Crystal  Symmetry  Case  Functional  Result
monoclinic HfSi3O8  P2  +1.5% biaxial (001) strain at constant perpendicular cell length  HSE06@PBE  calculated band gap 6.35 eV
hexagonal Co6MgP4  P-6m2  -  MACE-MPA-0 (machine-learned potential)  E_form -0.63 eV per atom